D022 TaNi3 in I4/mmm
functional: r2SCAN+rVV10
bulk modulus: 251 GPa

Zr₂Ir₂Zn in Immm
functional: r2SCAN
net magnetization: 0.0 μB per atom

ScAu₂Al in Fm3̄m, (3 3 1)-oriented surface
functional: r2SCAN
WF: 4.3 eV

Zn₁₆OS₁₅ in I4̄3m, (3 2 1)-oriented surface
functional: r2SCAN
surface energy: 0.8 J/m2